At the BEEF-vdW level, a neutral C-on-N antisite (site 2 of 2) in Zr8Ge2C3N3 (P-3m1) (48-atom cell, from the pure elements) (remark: doubtful: it includes the strain energy of another functional's geometry) shows a defect formation energy of 1.04 eV. At the DFT (r2SCAN) level, Zn substituting for Al (site 1 of 2) in MnAl3 (I4/mmm) (1 in 27) shows a net spin moment of the cell of 16.61 μB and a largest spin moment on one atom of 2.282 μB.